Calculated properties

Within HSE06+D3, CdAg2SiSe4 [I-42m, No. 121] is found to have a formation energy of -0.41 eV atom⁻¹.

Within optB86b-vdW, the (0001) Ti2AsTe2 surface [R-3m, No. 166] is found to have an electron work function of 5.07 eV.

Within DFT (r2SCAN), PdAsSe [P2_13, No. 198] is found to have a calculated density of 7.46 g/cm³, a ΔE vs. competing phases of -48 meV atom⁻¹, an E_coh per atom of 3.55 eV atom⁻¹ and a DOS(EF) of 0.52 per eV per atom. Measurements on PdAsSe (kalungaite, Pa-3) find a density of 7.59 g/cm³ (calculated from X-ray cell, natural mineral).

RuRh2 [I4/mmm] was studied in DFT (r2SCAN), where its net spin moment equals 0.00 μ_B/atom.

ZrTi2O6 [Pbcn] was studied in hybrid DFT (HSE06), where its formation energy equals -3.33 eV atom⁻¹.

Within r2SCAN+rVV10, the (111) SnZrO4 surface [P2/c, No. 13] is found to have an E_surf of 1.53 J/m².

HfLi2TeO6 [R3, No. 146] was studied in r2SCAN+rVV10, where its net spin moment equals 0.00 μ_B/atom.

Within hybrid DFT (HSE06), ZnMg2O3 [Cmcm, No. 63] is found to have a net spin moment of 0.00 μ_B/atom.